Computed values

Crystal & Symmetry & System & Functional & Remark & Formation energy from the elements [eV per atom] \\
\hline
monoclinic RhIrTi & P2/m & 1/1 SL & PBEsol & - & -0.72 \\
tetragonal Bi2Zn2Sr & I4/mmm & - & HSE06 & doubtful: it includes the strain energy of another functional's geometry & -0.34 \\
orthorhombic W3Nb & Immm & - & r2SCAN & - & -0.06 \\
monoclinic HfTi2CrC2N2 & Cm & 4/4 SL & r2SCAN & doubtful: it includes the strain energy of another functional's geometry & -1.23 \\